HSE06 gives Sn₄CGe₃ in Amm2 a volume per atom of 25.6 Å^3/atom. HSE06 gives Ag₂Ni₃Y in P6/mmm (remark: without LO-TO splitting) a maximum zone-center phonon frequency (no LO-TO splitting) of 266 cm^-1. HSE06 gives AgSc₂Cd in P4/mmm a K0 of 77 GPa. LDA gives CsSnH in Ama2 (remark: without LO-TO splitting) a maximum zone-center phonon frequency (no LO-TO splitting) of 1517 cm^-1. HSE06 gives Sn₆AuNi₅ in R-3 (-2.25% (0001) biaxial strain) a density of states within about 0.4 eV of the Fermi energy of 0.350 states/eV per atom, an elastic strain energy of 5.991 meV/atom and a mean in-plane normal stress in the tension-positive convention of -1.690 GPa. PBEsol gives TlRhNbLi in F-43m a directional harmonic mean hole mass ⟨1/mh*⟩⁻¹ of 0.299 m0, a polycrystalline shear modulus in the Voigt-Reuss-Hill approximation of 57.71 GPa, a VRH Young's modulus of 153.5 GPa, an elastic constant C11 of 198.8 GPa and an elastic constant C12 of 126.9 GPa. r2SCAN predicts that PtCuCo₂W₂Ti₂ in Fmmm has a density of states within about 0.4 eV of the Fermi energy of 0.877 states/eV per atom, a maximum phonon frequency at Γ (simulation cell) of 322.6 cm^-1 and a mixing enthalpy with respect to Pmmm TiWCoPt and Pmmm TiWCoCu of 13.34 meV/atom. SevenNet-0 (machine-learned potential) predicts that Mn3Si in Pm-3m has a K0 of 128 GPa. r²SCAN0 gives Si₂CGe in I-42d (-1.5% (001) biaxial strain) a theoretical minimum direct energy gap of 2.101 eV. LDA predicts that Sr2GaBiO6 in C2/m has a volume per atom of 12.8 Å^3/atom. In experiments on K2O (Fm-3m), the static permittivity is 16 (at 450 MHz). N12 gives K₂O in P4₂/mnm (remark: doubtful) a static dielectric constant of 10.2. MS2 predicts that TiGe₂ in I4/mmm has a density of states within about 0.2 eV of the Fermi energy of 0.906 states/eV per atom and an average band velocity magnitude at EF of 4.363 10⁵ m/s. SCAN gives ordered Na₀.₅Cs₀.₅BaCl₃ in R3 a CBM effective mass of 0.47 m0. r²SCAN+rVV10 gives Ga₂CoFe in C2/m (remark: doubtful: it relaxed to a cell whose proportions differ from the given one's by over 8%) a volume per atom of 12.1 Å^3/atom. r²SCAN+D3(BJ) predicts that calcium ferrite-type CaAl2O4 in Pnma has a theoretical minimum direct energy gap of 5.483 eV. HSE06 predicts that Al₂Zr in P6/mmm (ε_[1-100] = -3%, uniaxial) (remark: without LO-TO splitting) has a maximum zone-center phonon frequency (no LO-TO splitting) of 444 cm^-1. PBEsol gives Ba2PbSrO4 in Cmmm a polycrystalline shear modulus in the Voigt-Reuss-Hill approximation of 42.23 GPa, a VRH Young's modulus of 108.9 GPa, a maximum phonon frequency at Γ (simulation cell) of 419.7 cm^-1, a Poisson's ratio (Hill) of 0.289, a polycrystalline longitudinal sound velocity of 4.523 km s⁻¹ and a polycrystalline transverse sound velocity of 2.465 km s⁻¹. LDA predicts that W₅Nb₂ in R-3m has a density of states within about 0.2 eV of the Fermi energy of 0.395 states/eV per atom. PBEsol gives Cd3ZnSe4 in P-43m (remark: doubtful) a ⟨ε∞⟩ of 9.614 and a direction-averaged n(0) of 3.101. MACE-MPA-0 (machine-learned potential) predicts that ordered Ba₀.₅Ca₀.₅Sr₂InO in I4/mmm ([001]–[100] shear strain: +1.12%) (remark: without LO-TO splitting) has a maximum zone-center phonon frequency (no LO-TO splitting) of 253 cm^-1. r2SCAN predicts that Ca2ThS4 in Cmmm (-1.5% uniaxial strain along [001]) has an elastic strain energy of 1.817 meV/atom and an applied uniaxial stress (σ > 0 for tension) of -1.411 GPa. PBEsol+SOC predicts that Ni2CuAgC8N8 in Amm2 has a maximum absolute site-resolved orbital moment m_orb of 0.030 μ_B. r2SCAN gives Ca2ZnGa3Al4 in P-4m2 an E_f of -0.37 eV atom⁻¹. PET-OMAD-S (machine-learned potential) predicts that Cu2In3 in P-3m1 has a volume per atom of 18.9 Å^3/atom.